stepped Rh(211) carrying a layer of H atoms, 15.5 H atoms/nm² by rev-vdW-DF2 (remark: this method missed its lab check on pure metals) → mean adsorption energy per H atom (H taken from gaseous ½ H2, negative if exothermic) -0.48 eV
Pd2Si (space group P-62m), Cu-on-Pd substitution, the lowest of the inequivalent sites by r²SCAN (remark: not checked against measurements) → solution energy (against bulk Cu and bulk Pd) 0.87 eV
H at an N vacancy near the interface of hexagonal BN with monolayer WSe2, 1.9 Å into the h-BN from interface 1 by r2SCAN+rVV10 (remark: one site in one model; its depth differs with its charge; this method missed its lab check) → B-H bond length (charge state 0) 1.191 Å, harmonic B-H stretch wavenumber (charge state 0) 2594 cm-1, anharmonic B-H stretch wavenumber (charge state 0) 2491 cm-1, harmonic B-D stretch wavenumber (charge state 0) 1912 cm-1, anharmonic B-D stretch wavenumber (charge state 0) 1855 cm-1
Si-Ge bond breaking by HF(aq) in SiGe modeled as a SiH2(GeH3)-GeH3 cluster, 4 further explicit waters, etchant at 1 mol/L, associative path by ωB97M-V/SMD//B3LYP-D4 (remark: this method missed its lab check; in ωB97M-V/SMD it lies below a neighboring minimum, so is no barrier from that side) → Gibbs energy of the second transition state relative to the separated reactants (Si-Ge breaks, 25 °C) 90.4 kJ/mol, Gibbs energy of the third transition state relative to the separated reactants (H transfer, 25 °C) 87.9 kJ/mol
an α-In2Se3-type monolayer of AlInTe3 (Te-Al-Te-In-Te from the bottom), the polar form is the one with its fourfold metal below, uniform polarization reversal at fixed lattice, starting with the fourfold metal below and sixfold above, s is the path length over all atoms by r2SCAN+rVV10 (remark: not checked against measurements) → height of the middle anion above the metals' mean at s = 0.36 Å 0.33 Å, height of the middle anion above the metals' mean at s = 0.82 Å 0.28 Å, height of the middle anion above the metals' mean at s = 1.31 Å 0.20 Å, height of the middle anion above the metals' mean at s = 1.71 Å 0.11 Å, height of the middle anion above the metals' mean at s = 2.19 Å -0.02 Å, height of the middle anion above the metals' mean at s = 2.62 Å -0.13 Å
In2O3(111) (bixbyite, clean surface), surface In atom (bonded to 5 O, and to Cl of the adsorbate; 0.9 Å below the adsorbate-free surface's top heavy atom; one of 2 alike) beside reacted Cl2 (split into Cl (on O) and Cl (on In)), coverage 0.56 per nm² by PBEsol ΔSCF on r2SCAN+rVV10 geometries (remark: its lab check passed, but had no case like this; other products may be lower) → core-level In 3d5/2 binding-energy shift (relative to the substrate's own line) 0.21 eV
the aqueous cleavage of the Si-O bond of Si(OH)3-OB(OH)3⁻ (a cluster model of borosilicate glass) by H3PO4 with H3O⁺, 3 further explicit waters, etchant at 1 mol/L, its parts already together, associative path by LC-ωPBE-D3(BJ)/SMD//B3LYP-D4 (remark: this method missed its lab check; the change with temperature is unreliable) → log10 of the Eyring rate per bond in s⁻¹ (80 °C, 1 mol/L of preassociated etchant) 4.1, log10 of the Eyring rate per bond in s⁻¹ (160 °C, 1 mol/L of preassociated etchant) 5.6
In-Zn-O in the amorphous phase (In:Zn at. ratio 1:5), Zn atom (bonded to 4 O; 2.44 Å from the defect) at interstitial H (charge +1; as a hydroxyl; nearest metals Zn at 2.2 Å, Zn at 2.4 Å, Zn at 2.4 Å, Zn at 2.7 Å and In at 2.7 Å) by HSE06 on r2SCAN geometries (remark: such values missed their lab check; a learned potential made the glass; includes a lasting rearrangement of the glass) → quadrupole coupling C_Q of ⁶⁷Zn -15.3 MHz
TiSi2 (space group Cmcm), vacancy-assisted K migration, on Si's site, paired with a vacancy of Si, axes a < c < b by PBEsol on r2SCAN geometries (remark: the same calculation in r2SCAN missed its lab check) → activation energy of diffusion at a fixed vacancy concentration 0.34 eV
bare monoclinic HfO2(-111), C atom (bonded to 3 H and C; one of 2 alike) of intact adsorbed acetone, coverage 0.76 per nm² by r2SCAN+rVV10 (remark: a bond of the surface opens) → bond length C-H 1.09 Å, bond length C-C 1.52 Å, height above the adsorbate-free surface's top heavy atom 2.2 Å
the gas-phase insertion MoHCp(CO)3 + SiCl2 → Mo(SiHCl2)Cp(CO)3 by ωB97X-D3(BJ) → Hirshfeld charge on the Mo in the product 0.28 e, Hirshfeld charge on the Si in the product 0.18 e
V,N-codoped polar orthorhombic ZrO2 (Pca2₁) with V on 6.25% of cation sites and N on 3.12% of anion sites, stress-free, one quasi-random Zr30V2O62N2 cell by HSE06 (remark: not checked against measurements) → mean optical permittivity 4.80
otherwise hydrogen-covered germanium (001)-(2×1) surface, reaction SiH3CH3(g) → SiH3* + CH3* (dissociative adsorption; SiH3 goes to the Sn atom and CH3 to the Ge atom) at neighbouring atoms of two dimers in one row (bare Ge and bare Sn), 2.56 nm² cell by transition-state theory on HSE06-D3(BJ)//r2SCAN+rVV10 (remark: r2SCAN+rVV10 missed its lab check on barriers) → log10 of the rate of crossing the barrier in s⁻¹ (from the gas at 1 Torr, per free site, 300 °C) -5.5, log10 of the rate of crossing the barrier in s⁻¹ (from the gas at 1 Torr, per free site, 400 °C) -4.5, log10 of the rate of crossing the barrier in s⁻¹ (from the gas at 1 Torr, per free site, 500 °C) -3.8, log10 of the rate constant of crossing the barrier in s⁻¹ (from the adsorbed state, 300 °C) 0.0, log10 of the rate constant of crossing the barrier in s⁻¹ (from the adsorbed state, 400 °C) 1.7, log10 of the rate constant of crossing the barrier in s⁻¹ (from the adsorbed state, 500 °C) 3.0
gaseous SrH2, name: strontium dihydride by binary-encounter-Bethe (BEB) theory on G0W0 levels//ωB97X-D3(BJ) (remark: not checked against measurements) → total electron-impact ionization cross section at 50 eV 7.03 Å², total electron-impact ionization cross section at 70 eV 6.36 Å², total electron-impact ionization cross section at 100 eV 5.44 Å², total electron-impact ionization cross section at 200 eV 3.62 Å², total electron-impact ionization cross section at 500 eV 1.86 Å², total electron-impact ionization cross section at 1000 eV 1.07 Å²
amorphous Ga-Zn oxide (Ga:Zn = 2:1), Zn atom (neighbours O at 1.92, 1.96, 1.98 and 2.11 Å; nearest metal Ga at 2.69 Å; 3.39 Å from the defect) at interstitial H (charge +1; as a hydroxyl; nearest metals Ga at 2.5 Å, Zn at 2.6 Å, Ga at 3.2 Å, Zn at 3.3 Å and Ga at 3.3 Å) by HSE06 on r2SCAN geometries (remark: such values missed their lab check; a learned potential made the glass; includes a lasting rearrangement of the glass) → quadrupole coupling C_Q of ⁶⁷Zn 19.0 MHz, field-gradient asymmetry η 0.73
entrance-channel complex of the gas-phase Ga(C2H5)3 + PH3 → Ga(C2H5)2(PH2) + C2H6 protolysis, singlet by ωB97X-D3(BJ) → H-C distance (bond that the reaction forms) 3.69 Å, H-C Mayer bond order (bond that the reaction forms) 0.00
P-doped Si3Ge (P-4m2, 0.521% of Si sites substituted, 1.9×10²⁰ cm⁻³), ordered alloy, periodic array of neutral dopants, site beside 4 Si, at the undoped r2SCAN lattice, site symmetry -42m, no spin-orbit coupling by TASK on r2SCAN geometries (remark: not checked against measurements) → calculated band gap of the undoped host 0.757 eV
zircon-type HfSiO4, Cu-on-Hf substitution, net spin 1 μB at charge -2 and 0 μB at charge -3 by r²SCAN → mass-weighted displacement ΔQ between the charge states (-2/-3) 2.16 amu^½ Å, largest displacement of an atom between the charge states (-2/-3) 0.12 Å
W on Ga's site with added H near the interface of amorphous Al2O3 on β-Ga2O3(-201), 0.3 Å into the β-Ga2O3 from interface 1 by r²SCAN (remark: one site in one model; a metastable level in HSE06; the passivant doesn't stay bonded at the defect; not checked against measurements) → transition level above valence band of β-Ga2O3 (+3/+2) 2.66 eV, transition level above valence band of β-Ga2O3 (+2/+1) 2.21 eV
Cu(CH3) adsorbed on Al/Cu-terminated θ-CuAl2(101) by r2SCAN+rVV10//rev-vdW-DF2 (remark: the same calculation in rev-vdW-DF2 missed its lab check) → formation energy (against Cu(s), CH4(g) and H2(g)) 0.39 eV
amorphous multicomponent oxide with In, Ga and Zn cations in a mole ratio of 1:2:1, O atom (bonded to 2 Ga and 1 Zn; 2.97 Å from the defect) at interstitial H (charge -1; as H on metal; nearest metals In at 1.7 Å, Ga at 1.8 Å, Ga at 2.5 Å, Zn at 3.1 Å and Ga at 3.4 Å) by r²SCAN (remark: not checked against measurements; a learned potential made the glass; usually not the lowest form at this charge; includes a lasting rearrangement of the glass; without the cell's charged background, about 0.2 eV higher per unit of positive charge; with the core hole its sign may differ) → initial-state O 1s binding-energy shift (relative to its element's mean in the defect-free film) 0.54 eV, initial-state O 1s binding-energy shift (relative to the same atom without the defect) 0.09 eV
C (space group Fd-3m), Be on C's site next to Sn on C's site, in its lowest form at each charge by DD-r2SCAN → transition level above valence band (+1/0) 0.58 eV, pressure coefficient of the transition level's height above the valence band (+1/0) 3 meV/GPa, pressure coefficient of the transition level's depth below the conduction band (+1/0) 3 meV/GPa
the gas-phase abstraction IrH(PF3)4 + Cl → Ir(PF3)4 + HCl by PW6B95-D3(BJ)//ωB97X-D3(BJ) (remark: the same calculation in ωB97M-V missed its lab check on transition metals' reaction enthalpies; strong spin-orbit coupling is left out) → reaction enthalpy at 298 K -93.2 kJ/mol
Al(C2H5)3 on Al/Ru-terminated RuAl(110) by RPBE//rev-vdW-DF2 (remark: the same calculation in rev-vdW-DF2 missed its lab check) → adsorption energy (negative if bound) -0.56 eV, formation energy (against Al(s), CH4(g) and H2(g)) 4.40 eV
c-BP, Er-on-B substitution by HSE06 (remark: not converged with the cell's size; 4f levels left out) → transition level above valence band (+1/0) 0.29 eV, transition level below conduction band (+1/0) 1.67 eV
cubic GaAs, C interstitial, in its lowest form at each charge by r²SCAN (remark: the spin is unsure) → transition level above valence band (+1/0) 0.25 eV, pressure coefficient of the transition level's height above the valence band (+1/0) -6 meV/GPa, pressure coefficient of the transition level's depth below the conduction band (+1/0) 117 meV/GPa
the reaction Ir(acac)3* → Ir(CH3C(O)CC(CH3)O)(acac)2* + H* on Ir(211) precovered with 5.5 CO per nm², 1.82 nm² cell, acac: acetylacetonate by harmonic transition-state theory on rev-vdW-DF2 (remark: this method missed its lab check on clean surfaces' barriers; may be too fast, as any rise to the separated fragments isn't counted) → log10 of the forward rate constant in s⁻¹ (200 °C) 9.2, log10 of the forward rate constant in s⁻¹ (300 °C) 9.9, log10 of the forward rate constant in s⁻¹ (400 °C) 10.4
formation of the [WO2(C2H3O2)2(OH)(H2O)]⁻ anion by H⁺ release from aqueous [WO2(C2H4O2)2(OH)2], ligand, in any protonation state: acetate by LC-ωPBE-D3(BJ)/SMD//B3LYP-D4 with no outer waters and a literature proton hydration energy (remark: the same calculation in ωB97M-V/SMD missed its lab check; the method's mean absolute error on like measurements is 4.1 log units) → pKa at 25 °C 2.1
w-AlN, complex formed by a Zr-on-Al substitution and a S-on-N substitution, charge +1, spin 1/2, about Cs symmetry, nucleus: Zr with 4 N at 2.04 to 2.42 Å and 1 S at 2.44 Å, part of the defect and with the most spin by DD-PBE0 on HSE06 geometries → net spin on the atom (in its Voronoi cell) 0.578 electrons
the reaction CH2C* → CH2* + C* on Si-terminated HfSi(210) (axes b < c < a) by optB88-vdW//rev-vdW-DF2 (remark: not checked against measurements; the surface itself rearranges) → reaction energy (each species adsorbed separately) 0.53 eV
layered hexagonal (held flat) GaN with Mg on 8.33% of the cation sites and Hf on 8.33% of the cation sites, clamped to the wurtzite phase's (0001) plane at +2% biaxial strain, one quasi-random Ga40Mg4Hf4N48 cell by r2SCAN+rVV10 → effective coordination number of Ga 3.3, mean bond length of Ga 1.904 Å, effective coordination number of Mg 3.8, mean bond length of Mg 2.038 Å, effective coordination number of Hf 4.2, mean bond length of Hf 2.051 Å
pristine W(110) slab, band of the Hf-Cl stretch of Cl bonded to Hf and W (one mode per cell) at the reacting site after the step HfCl4 → HfCl3* + Cl*, 1.1 nm² cell by PBEsol (remark: not checked against measurements; the product may have lower forms) → infrared intensity (per cell, field normal to the surface) 2.1 km/mol